PBEsol ΔSCF on r²SCAN+rVV10 geometries gives a Si atom (in C8H21N2Si; bonded to H and 2 N, and to Co of the surface) of reacted SiH2(NEt2)2 (split into C8H21N2Si (on Co and Si) and H (on Co)) on bare CoSi2(111) slab whose topmost trilayer is Si–Co–Si (coverage 0.91 per nm²) (remark: its lab check passed, but had no case like this; other products may be lower) a core-level Si 2p3/2 binding energy (from the Fermi level, calibrated to one measured line) of 100.91 eV and a core-level Si 2p3/2 binding-energy shift (relative to the substrate's own line) of 1.34 eV.
HSE06 ΔSCF on r²SCAN+rVV10 geometries predicts that the (101) surface of α-cristobalite SiO2 with a single-silanol density of 4.9 nm⁻² (remark: its lab check passed, but had no case like this) has a core-level Si 2p3/2 binding energy (interior line, about 4 Å deep, from the vacuum level, calibrated to one measured line) of 108.69 eV and a core-level O 1s binding energy (interior line, about 4 Å deep, from the vacuum level, calibrated to one measured line) of 537.95 eV.
r²SCAN ΔSCF on r²SCAN+rVV10 geometries gives a surface Si atom (bonded to 4 Ni and Si, and to S of the adsorbate; level with the adsorbate-free surface's top heavy atom) beside intact adsorbed COS on pristine (010) facet of Pnma NiSi (smallest lattice constant b) (coverage 0.89 per nm²) (remark: its lab check passed, but had no case like this; the thin slab distorts; the surface is metastable, as it has a lower form) a core-level Si 2p3/2 binding energy (from the Fermi level, calibrated to one measured line) of 99.53 eV, a core-level Si 2p3/2 binding-energy shift (relative to the substrate's own line) of -0.04 eV, an initial-state part of the Si 2p3/2 shift (relative to the substrate's own line) of 0.13 eV and a final-state (screening) part of the Si 2p3/2 shift (relative to the substrate's own line) of -0.17 eV.
HSE06 ΔSCF on r²SCAN+rVV10 geometries predicts that a surface Si atom (bonded to 3 Si, and to S of the adsorbate; 0.2 Å below the adsorbate-free surface's top heavy atom) beside reacted MeSH (split into CH3S (on Si) and H (on Si)) on unpassivated silicon (100) in the p(2×2) tilted-dimer structure (coverage 0.85 per nm²) (remark: its lab check passed, but had no case like this; other products may be lower) has a core-level Si 2p3/2 binding energy (from the vacuum level of the adsorbate-free surface, calibrated to one measured line) of 104.94 eV and a core-level Si 2p3/2 binding-energy shift (relative to the substrate's own line) of 0.65 eV.
PBEsol ΔSCF on r²SCAN+rVV10 geometries predicts that a surface Si atom (bonded to 3 N, and to Cl of the adsorbate; 0.2 Å below the adsorbate-free surface's top heavy atom) beside reacted SiCl4 (split into Cl3Si (on N and Si) and Cl (on Si)) on bare (0001) face of beta-Si3N4 (coverage 0.67 per nm²) (remark: its lab check passed, but had no case like this; the surface is metastable, as it has a lower form; other products may be lower) has a core-level Si 2p3/2 binding energy (from the vacuum level of the adsorbate-free surface, calibrated to one measured line) of 107.86 eV and a core-level Si 2p3/2 binding-energy shift (relative to the substrate's own line) of 1.13 eV.
PBEsol ΔSCF on r²SCAN+rVV10 geometries predicts that a Si atom (bonded to 4 F, and to O of the surface) of intact adsorbed SiF4 on hydroxylated α-Al2O3(0001), with 15.3 bridging OH per nm² (coverage 0.73 per nm²) (remark: its lab check passed, but had no case like this; a bond of the surface opens) has a core-level Si 2p3/2 binding energy (from the vacuum level of the adsorbate-free surface, calibrated to one measured line) of 108.07 eV.
r²SCAN ΔSCF on r²SCAN+rVV10 geometries gives a Si atom (bonded to H and 3 C) of intact adsorbed SiHMe3 on clean amorphous InGaZnO4 (coverage 0.86 per nm²) (remark: its lab check passed, but had no case like this; one small patch, and a learned potential made the glass; at best metastable, as a reacted form is lower) a core-level Si 2p3/2 binding energy (from the vacuum level of the adsorbate-free surface, calibrated to one measured line) of 106.62 eV.